First-principles data

1. Ga5NiPdSr (010) surface in Imm2, #44, t_film = 7.1 Å: LDA (remark: doubtful: it includes the strain energy of another functional's geometry) γ_surf 1.34 J/m^2
2. SnZnSc (010) surface in Pnma, #62, t_film = 6.4 Å: HSE06 (remark: doubtful: it includes the strain energy of another functional's geometry) γ_surf 1.00 J/m^2
3. NbTbBa2O6 (100) surface in I4/m, #87, t_film = 11.9 Å: PBEsol γ_surf 1.01 J/m^2
4. ScPdGa in P-6m2, (11-20) surface, 13.1 Å film: MACE-MPA-0 (machine-learned potential) γ_surf 1.31 J/m^2
5. Au2CaSi2 (100) surface in I4/mmm, #139, t_film = 12.9 Å: vdW-DF3-opt2 (remark: doubtful: it includes the strain energy of another functional's geometry) γ_surf 1.09 J/m^2
6. La3P2S (11-20) surface in P-3m1, #164, t_film = 8.4 Å: PBEsol γ_surf 1.27 J/m^2
7. CsRbBi2S4 in C2, (100) surface, 7.8 Å film: LDA (remark: doubtful: it includes the strain energy of another functional's geometry) γ_surf 0.20 J/m^2
8. Ba2MgAu6Si in R-3m, (11-20) surface, 10.1 Å film: HSEsol (remark: doubtful: it includes the strain energy of another functional's geometry) γ_surf 0.71 J/m^2
9. Rh2WO6 in P42/mnm, (001) surface, 9.0 Å film: rMS-RPBEl (remark: doubtful: it includes the strain energy of another functional's geometry) γ_surf 1.24 J/m^2
10. AgScSe2 (001) surface in P2_12_12_1, #19, t_film = 6.5 Å: r2SCAN γ_surf 0.42 J/m^2
11. InPd2Y2 (100) surface in P4/mbm, #127, t_film = 7.7 Å: r²SCAN+SOC γ_surf 1.41 J/m^2
12. NiTaGe (010) surface in Pnma, #62, t_film = 7.5 Å: r²SCAN+rVV10 γ_surf 2.74 J/m^2
13. Mo2Nb2TaSi10 (010) surface in Fmmm, #69, t_film = 8.0 Å: PBEsol γ_surf 2.21 J/m^2
14. YCu4P2 in P42/mnm, (001) surface, 3.7 Å film: PBEsol γ_surf 1.44 J/m^2
15. GaAgPd2 (110) surface in P4/mmm, #123, t_film = 4.1 Å: mBEEF (remark: doubtful: it includes the strain energy of another functional's geometry) γ_surf 1.05 J/m^2
16. BiZr (110) surface in P4/nmm, #129, t_film = 11.2 Å: rMS-RPBEl (remark: doubtful: it includes the strain energy of another functional's geometry) γ_surf 0.69 J/m^2